When CsMnScSe3 (space group Cmcm) is calculated with r2SCAN+rVV10, the 5p orbital population per Cs atom (occupied states) is 6.0, the Cs 5p-band center vs. VBM (occupied states) is -8.16 eV, the 3d orbital population per Mn atom (occupied states) is 5.4, the Mn 3d-band center vs. VBM (occupied states) is -2.41 eV, the 3d orbital population per Sc atom (occupied states) is 1.6 and the 4p orbital population per Se atom (occupied states) is 4.9.

When Rb$_2$MgPd$_2$O$_6$ (space group C2/m) is calculated with r²SCAN, the 4p orbital population per Rb atom (occupied states) is 5.9, the Rb 4p-band center vs. VBM (occupied states) is -10.12 eV, the 4d orbital population per Pd atom (occupied states) is 7.9, the Pd 4d-band center vs. VBM (occupied states) is -3.34 eV, the 2p orbital population per O atom (occupied states) is 5.0 and the O 2p-band center vs. VBM (occupied states) is -2.47 eV.